We ran r²SCAN+rVV10 on ZrCl4 adsorbed on a full inhibitor layer of butanethiol (bound by BuSH → C4H9* + S* + ½ H2; 2.7 per nm²), less one molecule per cell, on clean tungsten (110) surface (supercell area of 1.48 nm²) and found that its d(Cl_ads–W_surf), shortest is 2.53 angstrom, its d(Zr_ads–W_surf), shortest is 2.97 angstrom, its precursor Zr height above the top non-hydrogen atom of the undisturbed layer is -1.8 angstrom and its Q_Bader(adsorbate) is -0.65 e.